DFT results

- TeSe2 (space group #5): r2SCAN+rVV10 calculated widest gap near the Fermi level 0.801 eV, calculated gap between filled and empty levels 0.801 eV
- Ba4NiSbO8 (space group #10), lutetium incorporated on the barium sublattice (site 2 of 2), 1 in 8: PBEsol+SOC net spin moment of the cell 2.999 μB, largest spin moment on one atom 1.160 μB, largest orbital moment on one atom, in size 0.102 μB
- HfTa2Al2, (100) film, about 11 Å thick (on the ordered crystal's own axes): mBEEF work function 4.16 eV
- Al2PAs (space group #166), neutral arsenic monovacancy, 32-atom cell, from the pure elements: HSE06 hybrid DFT (remark: doubtful: it includes the strain energy of another functional's geometry) formation energy 0.86 eV
- Ti2NbRu3 (space group P4/mmm), (101) surface, 8.7 Å film: HSE06 hybrid DFT density of states within about 0.2 eV of the Fermi level 0.376 states/eV per atom
- TaW3Mo4 (space group #47), rhenium incorporated on the molybdenum sublattice (next to 8 W), 1 in 16: SG4 density of states within about 0.4 eV of the Fermi level 0.479 states/eV per atom
- MgHgZnCdS4 (space group Cm): r2SCAN meta-GGA hole mass (harmonic mean over directions) 0.361 m_e
- Mn3Al3Si2Ge (space group #42): r2SCAN meta-GGA bulk modulus 181 GPa